Crystal; Symmetry; System; Method; Remark; Result
Cu4ZnP10; R3m; -; r2SCAN; -; "density 3.72 g/cm³; energy above competing phases 55 meV/atom; cohesive energy 3.55 eV/atom"
Pt5Ge; #12; F_i center; r2SCAN; with the framework broken; binding energy of one added F atom -0.73 eV
ZnZrN2; I-42d; -; r2SCAN; -; energy of formation -1.03 eV/atom
Y3Pd2; #148; -; r2SCAN+rVV10; -; volume 24.2 Å³/atom
NaAg15Ga16Te8S24; #1; -; r2SCANh; -; energy of formation -0.60 eV/atom
2H-barium nickelate(10-10); -; -; HSE06, as a correction to r2SCAN+rVV10; -; "ionisation energy by HSE06 5.21 eV; electron affinity by HSE06 1.96 eV"
Sc6IrO12; #148; -; r2SCAN; -; energy of formation -3.19 eV/atom
ordered Mg0.8Zn0.2Se; #160; Li_Zn center; r2SCAN+rVV10, against HSE06's band edges; -; "defect's acceptor level, above the valence-band top 0.89 eV; defect's deepest level, from the nearer band edge 0.89 eV"
MnGe2Se4; #9; V_Ge^{0} center; r2SCAN; -; change of the net moment by a vacancy 0.15 μB
CuFeO3; R-3; (01-15) surface; r2SCAN+U+rVV10; -; surface energy 1.64 J/m2
YHfZr2N4; #160; -; r2SCAN; -; "density 8.43 g/cm³; energy above competing phases 25 meV/atom; cohesive energy 7.07 eV/atom; states at Fermi level 0.29 per eV per atom"
AlGeSe(0001); #166; -; r2SCAN+D4; -; surface energy 0.10 J/m2
Ta4Nb8O28ClF3(130); #65; -; r2SCAN; -; surface energy 0.91 J/m2
BaCu3O4; #65; -; r2SCAN+U; -; "density 5.44 g/cm³; energy above competing phases 9 meV/atom"
tetragonal zircon BVO; #141; -; r2SCAN; -; energy of formation -2.12 eV/atom
Cu3SI; #62; -; r2SCAN+rVV10; -; volume 19.2 Å³/atom
Nd5Ir2Bi; I4/mcm; -; r2SCAN; -; volume 28.3 Å³/atom
In3Te(211); #74; -; RPBE; -; work function 3.65 eV
NbGa15Bi8P8; #5; -; r2SCAN+rVV10; -; net moment 0.00 μB/atom
Pb16FeZr15O48; P1; -; r2SCAN; -; "shear modulus 51 GPa; Young's modulus 127 GPa"
1T-chromium diselenide; -; -; r2SCAN+rVV10; -; "density 5.74 g/cm³; energy above competing phases 43 meV/atom; cohesive energy 3.70 eV/atom; states at Fermi level 0.49 per eV per atom"
In2Ga4O9; #12; V_Ga^{0} center, gallium chemical potential at its upper limit; r2SCAN; -; defect formation energy 9.32 eV
SrAuAs; #194; -; r2SCAN; -; "shear modulus 36 GPa; Young's modulus 91 GPa"
Sc2InS4(311); #227; -; r2SCAN; -; surface energy 0.47 J/m2
Sb4Te3Se3; Cm; -; HSE06; -; calculated least direct gap 0.35 eV
alpha-manganese molybdate(110); #12; -; r2SCAN; -; ionization energy 5.37 eV
CoIr2; #71; Li in dilute solid solution; r2SCAN; -; "heat of solution of Li -0.15 eV; heat of solution of Li at saturation 0.64 eV; change of volume by one atom of Li -0.3 Å³"
KGe2N3(110); #36; -; r2SCAN+rVV10; -; surface energy 1.09 J/m2
Ag2HgGeSe3S; #8; -; r2SCAN+rVV10; -; volume 24.9 Å³/atom
pyrite-type PtBi2; Pa-3; -; r2SCAN; -; energy of the cheapest swap of two unlike atoms 2.24 eV
Li3Ni4Ga2; #164; -; r2SCAN; -; net moment 0.00 μB/atom
tristrontium tungstate (Sr3WO6); #14; -; HSE06; -; volume 14.7 Å³/atom